Calculated properties

1. ordered Hg$_{0.4}$Zn$_{0.6}$Se$_{0.8}$Te$_{0.2}$ (R3m, no. 160): HSE03 calculated band gap 0.49 eV
2. VWFe$_{2}$ (P4/mmm, no. 123), (110) facet, 5.8 Å film: PET-OMat-S (machine-learned potential) surface energy γ 2.84 J/m^2